{"formula": "Ba4CuZn3", "sg": "Pmm2", "xc": "r²SCAN", "per-atom electron population of the occupied Ba(5p) states": 6.0, "mean energy of the filled barium 5p states measured from the Fermi level [eV]": -14.31, "per-atom electron population of the occupied Cu(3d) states": 9.9, "mean energy of the filled copper 3d states measured from the Fermi level [eV]": -2.74, "per-atom electron population of the occupied Zn(3d) states": 10, "mean energy of the filled zinc 3d states measured from the Fermi level [eV]": -7.17}
{"formula": "Pb2CdO2Cl2", "sg": "C2/m", "xc": "r2SCAN+rVV10", "per-atom electron population of the occupied Pb(6s) states": 1.8, "centroid of the occupied Pb 6s PDOS (E_VBM = 0) [eV]": -5.80, "per-atom electron population of the occupied Pb(6p) states": 1.0, "centroid of the occupied Pb 6p PDOS (E_VBM = 0) [eV]": -2.61, "per-atom electron population of the occupied Cd(4d) states": 9.9, "centroid of the occupied Cd 4d PDOS (E_VBM = 0) [eV]": -7.14}
{"formula": "C12H15NO", "sg": "P21", "xc": "r2SCAN+rVV10", "per-atom electron population of the occupied N(2p) states": 3.5, "centroid of the occupied N 2p PDOS (E_VBM = 0) [eV]": -2.64}
{"formula": "Ga2CrPuO8", "sg": "Cmmm", "xc": "r2SCAN+U", "per-atom electron population of the occupied Ga(4s) states": 0.5, "centroid of the occupied Ga 4s PDOS (E_VBM = 0) [eV]": -6.54, "per-atom electron population of the occupied Ga(4p) states": 0.7, "centroid of the occupied Ga 4p PDOS (E_VBM = 0) [eV]": -4.48, "per-atom electron population of the occupied Cr(3d) states": 3.9, "centroid of the occupied Cr 3d PDOS (E_VBM = 0) [eV]": -3.27}
{"formula": "CeP2O6F2", "sg": "P-3m1", "xc": "r2SCAN+rVV10", "per-atom electron population of the occupied O(2p) states": 4.8, "centroid of the occupied O 2p PDOS (E_VBM = 0) [eV]": -2.43, "per-atom electron population of the occupied F(2p) states": 5.5, "centroid of the occupied F 2p PDOS (E_VBM = 0) [eV]": -4.87}
{"formula": "LaZrTaIr2", "sg": "I-4m2", "xc": "r²SCAN", "per-atom electron population of the occupied Ta(5d) states": 3.9, "mean energy of the filled tantalum 5d states measured from the Fermi level [eV]": -2.59, "per-atom electron population of the occupied Ir(5d) states": 7.9, "mean energy of the filled iridium 5d states measured from the Fermi level [eV]": -3.40}
{"formula": "BaCuFeF7", "sg": "Cc", "xc": "r2SCAN+U", "per-atom electron population of the occupied F(2p) states": 5.7, "centroid of the occupied F 2p PDOS (E_VBM = 0) [eV]": -2.99}
{"formula": "Ca3Pt2Ga2", "sg": "Pbcm", "xc": "r²SCAN", "per-atom electron population of the occupied Pt(5d) states": 9.2, "mean energy of the filled platinum 5d states measured from the Fermi level [eV]": -3.36, "per-atom electron population of the occupied Ga(4s) states": 1.5, "mean energy of the filled gallium 4s states measured from the Fermi level [eV]": -6.35, "per-atom electron population of the occupied Ga(4p) states": 2.9, "mean energy of the filled gallium 4p states measured from the Fermi level [eV]": -2.24}